Computed values

Calculations on an extra Zn atom in amorphous SiO₂ with one OH group per six Si (in charge state 0, mean value across supercells) with DD-PBE0 on r2SCAN geometries (remark: not checked against measurements; the glass is a bond-switching model; a lower path may be missing) yield an Em (10 Å, from lowest-energy site) of 2.59 eV.

Calculations on an K atom inserted into amorphous Si₄O₅N₂ (in charge state +1, mean value across supercells) with r2SCAN+rVV10 on r2SCAN geometries (remark: not checked against measurements; a learned potential made the glass) yield an Em (10 Å, from lowest-energy site) of 1.93 eV.

With r²SCAN, we obtain for Co dissolved interstitially in amorphous silicon nitride SiN:H with 20% H (in charge state 0, mean value across supercells) (remark: not checked against measurements; the glass is a bond-switching model) an Em (10 Å, from lowest-energy site) of 2.30 eV.

Calculations on an Li atom inserted into amorphous ZnSnO₃ (in charge state +1, mean value across supercells) with r²SCAN (remark: not checked against measurements; a learned potential made the glass) yield an Em (10 Å, from lowest-energy site) of 1.55 eV.

With PBEsol on r2SCAN geometries, we obtain for an Li atom inserted into amorphous SnO₂ (in charge state +1, mean value across supercells) (remark: not checked against measurements; a learned potential made the glass; may be too low, as a lower state was found) an Em (10 Å, from lowest-energy site) of 1.88 eV.

With DD-PBE0 on r2SCAN geometries, we obtain for an Cu atom inserted into amorphous Y₂Si₂O₇ (in charge state 0, mean value across supercells) (remark: not checked against measurements; a learned potential made the glass; charge or spin leaves the guest in some cells; a saddle is unconfirmed) an Em (10 Å, from lowest-energy site) of 1.50 eV.

Calculations on an extra Na atom in amorphous TiSi2O6 (charge +1, mean over cells) with r²SCAN (remark: not checked against measurements; a learned potential made the glass) yield an Em (10 Å, from lowest-energy site) of 0.62 eV.

Calculations on one La interstitial in carbon-doped oxide (SiCOH) with a methyl-to-Si ratio of 1/3 (in charge state +1, mean value across supercells) with DD-PBE0 on r2SCAN geometries (remark: not checked against measurements; the glass is a bond-switching model; a lower path may be missing) yield an Em (10 Å, from lowest-energy site) of 3.31 eV.

With HSE06 on r2SCAN geometries, we obtain for an Ru atom inserted into amorphous Al₂SiO₅ (in charge state 0, mean value across supercells) (remark: not checked against measurements; a learned potential made the glass; an electronic state is unsure) an Em (10 Å, from lowest-energy site) of 2.91 eV.

With r²SCAN, we obtain for an added cobalt atom in borosilicate glass with B:Si = 4:15 (in charge state +1, mean value across supercells) (remark: not checked against measurements; the glass is a bond-switching model) an Em (10 Å, from lowest-energy site) of 0.76 eV.

Calculations on an extra Au atom in amorphous As2Se3 (charge +1, mean over cells) with DD-PBE0 on r2SCAN geometries (remark: the same calculation in r2SCAN missed its lab check; a learned potential made the glass; the guest binds to a flaw of the glass in some cells) yield an Em (10 Å, from lowest-energy site) of 0.85 eV.

With DD-PBE0 on r2SCAN geometries, we obtain for an interstitial metal atom, Tl, in organosilicate low-k dielectric (SiCOH) with [CH3]/[Si] = 2/3 (in charge state +1, mean value across supercells) (remark: not checked against measurements; the glass is a bond-switching model) an Em (10 Å, from lowest-energy site) of 0.81 eV.

Calculations on one Na interstitial in carbon-doped oxide (SiCOH) with a methyl-to-Si ratio of 1/3 (in charge state 0, mean value across supercells) with HSE06 on r2SCAN geometries (remark: not checked against measurements; the glass is a bond-switching model; charge or spin leaves the guest in some cells) yield an Em (10 Å, from lowest-energy site) of 0.52 eV.

With DD-PBE0 on r2SCAN geometries, we obtain for an extra Ag atom in amorphous Na2Si2O5 (charge 0, mean over cells) (remark: not checked against measurements; a learned potential made the glass) an Em (10 Å, from lowest-energy site) of 1.29 eV.

With DD-PBE0 on r2SCAN geometries, we obtain for an additional Ru atom in porous low-k organosilicate (SiCOH) containing two CH3 groups for every three Si (in charge state 0, mean value across supercells) (remark: not checked against measurements; the glass is a bond-switching model; charge or spin leaves the guest in some cells; an electronic state is unsure; a lower path may be missing; a saddle is unconfirmed) an Em (10 Å, from lowest-energy site) of 3.67 eV.

With HSE06 on r2SCAN geometries, we obtain for an Rh atom inserted into amorphous Si₃N₄ (in charge state +1, mean value across supercells) (remark: not checked against measurements; a learned potential made the glass; the guest binds to a flaw of the glass in some cells; an electronic state is unsure; a lower path may be missing) an Em (10 Å, from lowest-energy site) of 3.78 eV.

Calculations on an Zn atom inserted into amorphous Si₃N₄ (in charge state 0, mean value across supercells) with DD-PBE0 on r2SCAN geometries (remark: not checked against measurements; a learned potential made the glass; the guest binds to a flaw of the glass in some cells; a lower path may be missing) yield an Em (10 Å, from lowest-energy site) of 3.55 eV.

Calculations on an extra Cu atom in organosilicate glass (SiCOH) with CH₂ as a quarter of its bridges (in charge state +1, mean value across supercells) with HSE06 on r2SCAN geometries (remark: not checked against measurements; the glass is a bond-switching model) yield an Em (10 Å, from lowest-energy site) of 0.74 eV.

Calculations on an Mg atom inserted into amorphous InGaZnO₄ (in charge state +2, mean value across supercells) with DD-PBE0 on r2SCAN geometries (remark: not checked against measurements; a learned potential made the glass) yield an Em (10 Å, from lowest-energy site) of 2.37 eV.

With r2SCAN+rVV10 on r2SCAN geometries, we obtain for La_i in a-SiBCN:H (8% H) (in charge state +1, mean value across supercells) (remark: not checked against measurements; the glass is a bond-switching model; the guest binds to a flaw of the glass in some cells; a lower path may be missing) an Em (10 Å, from lowest-energy site) of 3.32 eV.

With DD-PBE0 on r2SCAN geometries, we obtain for a single Ca impurity atom in fluorosilicate glass (FSG) (SiOF) with 7% F (in charge state +2, mean value across supercells) (remark: not checked against measurements; the glass is a bond-switching model) an Em (10 Å, from lowest-energy site) of 0.98 eV.

With PBEsol on r2SCAN geometries, we obtain for one additional Li atom in an amorphous SiOₓ network with x = 1.75 (in charge state +1, mean value across supercells) (remark: not checked against measurements; the glass is a bond-switching model) an Em (10 Å, from lowest-energy site) of 0.67 eV.

Calculations on an extra Ru atom in borophosphosilicate glass with three B and two P to 14 Si (charge +1, mean over cells) with r²SCAN (remark: not checked against measurements; the glass is a bond-switching model) yield an Em (10 Å, from lowest-energy site) of 1.43 eV.

Calculations on an extra Mg atom in organosilicate glass (SiCOH) with CH₂ as a quarter of its bridges (in charge state 0, mean value across supercells) with HSE06 on r2SCAN geometries (remark: not checked against measurements; the glass is a bond-switching model; charge or spin leaves the guest in some cells; a lower path may be missing) yield an Em (10 Å, from lowest-energy site) of 2.34 eV.

With DD-PBE0 on r2SCAN geometries, we obtain for an Mo atom inserted into amorphous Ta₂O₅ (in charge state 0, mean value across supercells) (remark: not checked against measurements; a learned potential made the glass; charge or spin leaves the guest in some cells; a saddle is unconfirmed; an electronic state is unsure) an Em (10 Å, from lowest-energy site) of 2.11 eV.

Calculations on an extra Pb atom in organosilicate glass (SiCOH) with two methyl groups to three Si (charge +1, mean over cells) with r2SCAN+rVV10 on r2SCAN geometries (remark: not checked against measurements; the glass is a bond-switching model) yield an Em (10 Å, from lowest-energy site) of 0.88 eV.

With PBEsol on r2SCAN geometries, we obtain for an Na atom inserted into amorphous La₂O₃ (in charge state +1, mean value across supercells) (remark: not checked against measurements; a learned potential made the glass; a lower path may be missing) an Em (10 Å, from lowest-energy site) of 2.54 eV.

Calculations on an Zn atom inserted into amorphous MgAl₂O₄ (in charge state +2, mean value across supercells) with r²SCAN (remark: not checked against measurements; a learned potential made the glass; a lower path may be missing) yield an Em (10 Å, from lowest-energy site) of 1.98 eV.

With DD-PBE0 on r2SCAN geometries, we obtain for an Cu atom inserted into amorphous Zn₂SiO₄ (in charge state +1, mean value across supercells) (remark: not checked against measurements; a learned potential made the glass) an Em (10 Å, from lowest-energy site) of 1.37 eV.

Calculations on an extra Mo atom in organosilicate glass (SiCOH) with two methyl groups to three Si (charge +1, mean over cells) with DD-PBE0 on r2SCAN geometries (remark: not checked against measurements; the glass is a bond-switching model; an electronic state is unsure; a lower path may be missing; a saddle is unconfirmed) yield an Em (10 Å, from lowest-energy site) of 1.92 eV.

With HSE06 on r2SCAN geometries, we obtain for an Li atom inserted into amorphous Si₃N₄ (in charge state +1, mean value across supercells) (remark: not checked against measurements; a learned potential made the glass; the guest binds to a flaw of the glass in some cells) an Em (10 Å, from lowest-energy site) of 2.15 eV.

Calculations on an extra Co atom in organosilicate glass (SiCOH) with one methyl group to each Si (in charge state 0, mean value across supercells) with PBEsol on r2SCAN geometries (remark: not checked against measurements; the glass is a bond-switching model; charge or spin leaves the guest in some cells; an electronic state is unsure; a lower path may be missing; a saddle is unconfirmed) yield an Em (10 Å, from lowest-energy site) of 2.03 eV.